We ran HSE on Au on Ba's site in rhombohedral BaTiO3 (space group R3m) (remark: spin-orbit coupling matters here, and is left out; less sure for a partly filled d or f shell; a charge may not be stable; the carriers may be the host's own; the host's gap is unsure) and found that its transition level (+3/+1) above E$_{v}$ is 0.07 eV and its transition level (+3/+1) below E$_{c}$ is 4.08 eV.